First-principles data

Formula  Functional  Remark  Result
interface of In0.625Ga0.375As0.8125P0.1875 with Al0.5625In0.4375As (substrate: InP(001))  HSE06 + spin-orbit coupling  -  electron barrier from the first layer into the second 0.580 eV; hole barrier from the first layer into the second 0.222 eV; calculated first layer's gap 0.725 eV; calculated second layer's gap 1.53 eV
interface of Si with Sn0.125Ge0.875 (substrate: Si0.92Sn0.08(001))  HSE06 + spin-orbit coupling  -  electron barrier from the first layer into the second 0.502 eV; hole barrier from the first layer into the second -1.10 eV; calculated first layer's gap 0.857 eV
interface of In0.3125Ga0.6875As0.6875P0.3125 with Al0.4375In0.5625P (substrate: In0.125Ga0.875As(001))  HSE06 + spin-orbit coupling  -  electron barrier from the first layer into the second 0.340 eV; hole barrier from the first layer into the second 0.625 eV; calculated first layer's gap 1.21 eV; calculated second layer's gap 2.18 eV
interface of Ga0.3125In0.6875As with In0.25Al0.75As0.875Sb0.125 (substrate: InP(001))  HSE06 + spin-orbit coupling  -  electron barrier from the first layer into the second 0.942 eV; hole barrier from the first layer into the second 0.236 eV; calculated first layer's gap 0.477 eV; calculated second layer's gap 1.66 eV
β-Al0.25Ga1.75O3/β-Al1.5In0.5O3 on β-Al0.25Ga1.75O3(010)  a dielectric-dependent hybrid + spin-orbit coupling  -  electron barrier from the first layer into the second 0.549 eV; calculated first layer's gap 5.31 eV; calculated second layer's gap 6.11 eV
interface of β-In0.5Al0.5GaO3 with β-Al1.5In0.25Ga0.25O3 (substrate: β-Ga2O3(001))  a dielectric-dependent hybrid + spin-orbit coupling  -  electron barrier from the first layer into the second 0.899 eV; calculated first layer's gap 4.81 eV; calculated second layer's gap 6.21 eV
interface of Ge0.9375Si0.0625 with Ge0.1875Si0.8125 (substrate: Si0.375Ge0.625(001))  HSE06 + spin-orbit coupling  -  electron barrier from the first layer into the second -0.571 eV; hole barrier from the first layer into the second 0.568 eV; calculated first layer's gap 0.769 eV; calculated second layer's gap 0.766 eV
interface of Ge0.90625Si0.09375 with Sn0.125Si0.875 (substrate: Si0.375Ge0.625(001))  HSE06 + spin-orbit coupling  -  electron barrier from the first layer into the second -0.434 eV; hole barrier from the first layer into the second 0.462 eV; calculated first layer's gap 0.802 eV; calculated second layer's gap 0.830 eV
interface of In0.1875Al0.125Ga0.6875As with GaSb0.1875As0.8125 (substrate: GaAs(001))  HSE06 + spin-orbit coupling  -  electron barrier from the first layer into the second 0.0519 eV; hole barrier from the first layer into the second -0.292 eV; calculated first layer's gap 1.23 eV; calculated second layer's gap 0.989 eV
interface of Ga0.8125In0.1875Sb with Al0.8125In0.1875Sb (substrate: GaSb(001))  HSE06 + spin-orbit coupling  -  electron barrier from the first layer into the second 0.516 eV; hole barrier from the first layer into the second 0.366 eV; calculated first layer's gap 0.425 eV; calculated second layer's gap 1.31 eV
Si0.8125Ge0.125Sn0.0625/Si0.875Ge0.125 on Si0.875Ge0.125(001)  HSE06 + spin-orbit coupling  -  electron barrier from the first layer into the second 0.00976 eV; hole barrier from the first layer into the second 0.241 eV; calculated first layer's gap 0.820 eV; calculated second layer's gap 1.07 eV
interface of In0.25Al0.75As0.375P0.625 with ZnTe0.5625S0.4375 (substrate: In0.125Ga0.875As(110))  HSE06 + spin-orbit coupling  this method failed a lab check: barrier for electrons  electron barrier from the first layer into the second 0.179 eV